Calculated properties

Crystal  Space group  System  Method  Remark  Result
gas-phase reaction Al(EtCp)(CH3)2 → Al(EtCp)(CH3) + CH3  -  -  PBE0-D3(BJ)  not checked against measurements  ΔrH(298 K) 310.5 kJ/mol; molar reaction entropy at 298 K, 1 bar 156 J/(mol K)
gas-phase reaction Ru(C6H6)(tmm) → Ru(tmm) + C6H6  -  tmm: trimethylenemethane  a collision-limit estimate on PBE0-D3(BJ) with Lindemann falloff  not checked against measurements  decadic logarithm of the maximum rate coefficient in s⁻¹ at 300 °C in 100 Pa of N2 -7.0
MoCl3/Mo(110) adsorption system  -  -  rev-vdW-DF2  some starts fell apart, so it may be short-lived  minimum Mo-Mo bond length between adsorbate and surface 2.41 Å; shortest Cl–Mo bond length between adsorbate and surface 2.50 Å; length of the longest Mo-Cl bond within the adsorbed species 2.52 Å
PH3 on the hydroxylated (111) surface of cubic bixbyite In2O3, 3.4 bridging OH nm⁻²  -  undissociated, 0.56 molecules/nm²  r2SCAN+rVV10  -  Bader charge on the adsorbate (net, positive for electron loss) 0.11 e; shift in the local vacuum level above the surface upon adsorption -0.20 eV
AlN(10-10), with one NH2 on each top Al and one H on each top N  -  band of the rock of CH3 bonded to C (mixed with the rock of CH3 bonded to N; the highest in wavenumber of 3 such; 3 modes per cell) at the reacting site after the step N-H* + Hf(NEtMe)4 → N-Hf(NEtMe)3* + HNEtMe, 0.9 nm² cell  GGA-PBEsol  the product may have lower forms  intensity-weighted centroid of the harmonic frequencies 1046 1/cm
reaction [Cu(NH2OH)(H2O)3]⁺ + NH2OH ⇌ [Cu(NH2OH)2]⁺ + 3 H2O in water  -  ligand, in any protonation state: hydroxylamine  ωB97M-V/SMD//B3LYP-D4 with 12 explicit outer waters  this method missed its lab check; the method's mean absolute error on like measurements is 1.8 log units  log K for binding at 25 °C 2.5; standard-state reaction Gibbs free energy (25 °C) -14.2 kJ/mol
reaction Ru(PhEt)(chd)* + O* → Ru(cyclo[CH2CHCHCHCHCH])(PhEt)* + OH* on Ru(10-15)  -  PhEt: ethylbenzene, chd: 1,3-cyclohexadiene  rev-vdW-DF2  this method missed its lab check; a bond is so stretched that an adsorbate may be little more than its pieces; the barrier may be far too high, as the path may not begin at the reactant's lowest pose  Ea relative to separately adsorbed reactants 1.47 eV
bare TiO2-terminated tetragonal SrTiO3(001)  -  etch step *Ti + *OH + HF(g) → *Ti-F + H2O(g) (HF turning OH into H2O, with its F going to Ti; once the site has reacted with 1 HF), 1.21 nm² supercell  RPBE//r2SCAN+rVV10  not checked against measurements; no saddle was found; the barrier from the intact adsorbed state is unknown  effective barrier including desorption, defined as the largest rise from any state to a later state 0.00 eV
Sc-substituted GaN in the layered hexagonal phase, kept flat, with Sc at 33.3% cation-site occupancy  -  in-plane cell vectors of the wurtzite phase's (0001) plane scaled by -3% biaxial strain, one special quasi-random Ga32Sc16N48 cell  LDA  the same calculation in HSE06 missed its lab check  theoretical E_gap (counting any defect levels) 1.7 eV
an isolated pair of neutral Ar and Hf atoms  -  lowest electronic state found, the interaction energy over the bare nuclei's repulsion  scalar-relativistic r2SCAN  not checked against measurements; lacks spin-orbit coupling, which matters here  screening function at an interatomic distance of 1.6 Å 0.00119; screening function at an interatomic distance of 1.8 Å 0.000629; screening function at an interatomic distance of 2 Å 0.000330; screening function at an interatomic distance of 2.2 Å 0.000178; screening function at an interatomic distance of 2.4 Å 0.000105; screening function at an interatomic distance of 2.6 Å 6.42e-05
otherwise H-covered Si(110)  -  band of the Si-H stretch of SiH bonded to three Si (2 modes per cell) at the reacting site before the step Cl* + H* → HCl(g) (at two bonded surface atoms (Si-Cl and Ge-H)), 1.3 nm² cell  GGA-PBEsol  not checked against measurements; rough, from few k-points  IIR per cell (in-plane, x + y) 64 km/mol
2H-MoS2  P63/mmc  Au on Mo's site  r2SCAN+rVV10  this charge state isn't settled  QTAIM charge of the Au atom with the defect in the -1 charge state 0.31 e
cubic AlPt  P2_13  random substitution of aluminum by platinum, 6.2 defects per 100 lattice sites, i.e. 12% of the Al sublattice  GGA-PBEsol  -  minimum Al–Al nearest-neighbor distance 2.85 Å; shortest Al–Pt distance 2.46 Å; minimum Pt–Pt nearest-neighbor distance 2.63 Å
hexagonal Ru3LuB2  P6/mmm  structure optimized with r2SCAN  LAK  -  average carrier speed at the Fermi level 4.51 ×10⁵ m/s
α-phase Al2O3(0001) surface after hydroxylation, with an areal density of bridging OH of 15.3 nm⁻²  -  reaction O-H* + O-GaMe2* → (O)2GaMe* + CH4 (later ligand exchange; following O-H* + GaMe3 → O-GaMe2* + CH4; the grafted Ga is bonded to one O and one OH of the surface), 1.37 nm² supercell  ωB97M-V//r2SCAN+rVV10  r2SCAN+rVV10 missed its lab check on barriers  activation energy barrier (Ea) 1.48 eV; barrier for the back reaction of the adsorbed products 2.02 eV
TMS-functionalized α-cristobalite SiO2(101) with 2.4 O-TMS and 2.4 OH per nm²  -  surface C atom (bonded to 3 H, and to O of the adsorbate; 1.3 Å below the adsorbate-free surface's top heavy atom) beside reacted RuO4 (turned into CH3O4Ru (with CH3 from the slab, on Si)), at a coverage of 0.61/nm²  HSE06 ΔSCF on r2SCAN+rVV10 geometries  its lab check passed, but had no case like this; one of several forms of this termination; other products may be lower  EB(C 1s) (adsorbate-free surface E_vac = 0, calibrated to one experimental line) 291.23 eV
glassy MgAl2O4  -  reaction Al-O + H2O → Al-OH + H-O of one molecule with one Al-O bond, at one 1.75 Å bond selected for low product energy, attacked Al coordinated by 4 O, leaving O by 2 Al and 1 Mg, its other bonds at 96° and 132° to the breaking bond  r2SCAN on r2SCAN+rVV10 geometries  the same calculation in r2SCAN+rVV10 missed its lab check on reaction energies; a learned potential made the glass; other bonds change too; the search is unsure in glasses with a metal; the molecule falls apart with no barrier; the attacked bond doesn't fully break; includes a lasting rearrangement of the glass  energy of reaction from the separated gas molecule and glass, negative when energetically favored -1.02 eV
Ti(NH2)_ads → Ti_ads + NH2_ads step on the N/Ti-terminated TiN(100) surface  -  -  harmonic transition-state theory on rev-vdW-DF2  this method missed its lab check on barriers  log10 of the rate constant of the forward reaction in s⁻¹ at 200 °C -3.9; log10 of the rate constant of the forward reaction in s⁻¹ at 300 °C -1.0; log10 of the rate constant of the forward reaction in s⁻¹ at 400 °C 1.0; log10 of the reverse reaction rate per site in s⁻¹ at unit coverages and 300 °C 10.6
zinc telluride  -  point defect Ta_i  HSE  a lower state may be missing; this method missed its lab check on levels  zero-phonon line for hole capture in charge state +1 1.36 eV; reorganisation energy λ for hole capture by a centre of charge +1 0.25 eV; avg. phonon energy (h⁺ capture at q = +1) 18 meV; lower bound to the Huang-Rhys S factor for hole capture at a centre in charge state +1 14.1; classical hole capture barrier (q = +1) 1.21 eV; emission peak energy for radiative hole capture in charge state +1 1.11 eV
gaseous Mg(allyl)  -  name: (allyl)magnesium  binary-encounter-Bethe (BEB) theory on Hartree-Fock orbitals with an ωB97M-V threshold  not checked against measurements  total electron-impact ionization cross section at 50 eV 11.0 Å²; total electron-impact ionization cross section at 70 eV 11.0 Å²; total electron-impact ionization cross section at 100 eV 10.3 Å²; total electron-impact ionization cross section at 200 eV 7.69 Å²; total electron-impact ionization cross section at 500 eV 4.34 Å²; total electron-impact ionization cross section at 1000 eV 2.59 Å²
gas-phase reaction SeMe(tBu) → SeMe + tBu  -  -  ωB97M(2)//PBE0-D3(BJ)  -  bond dissociation enthalpy at 298 K 254.9 kJ/mol
Ga-doped anatase TiO2 with 4 Ga substituting for Ti and 2 oxygen vacancies per 8 formula units  -  stress-free P1 structure, lowest-energy arrangement identified, parent anatase axes, a ≤ b  LDA  not checked against measurements; the anatase cell is probably only metastable; the anatase cell is partly reconstructed; an anion lies between two sites, so this means little; includes local shifts around the defects  average Ti polar off-centering along a 0.025 Å; average polar displacement of Ti along b 0.053 Å; average c-axis polar displacement of titanium atoms 0.124 Å; P_ion (formal charges) 24.0 μC/cm²
Ta(NH2)(HI)_ad on N-term. ε-TaN(10-11)  -  -  rev-vdW-DF2  this method missed its lab check  formation energy ΔEf with respect to solid tantalum and gaseous HI, NH3 and H2 -1.54 eV
cubic boron monoarsenide  F-43m  glide on (111) with slip vector 1/6[11-2], glide set  LDA on r2SCAN geometries  not checked against measurements  unstable stacking energy, atoms relaxed only perpendicular to the fault plane 2448 mJ/m²; generalised stacking fault energy at complete slip, with relaxation restricted to the normal direction 30.2 mJ/m²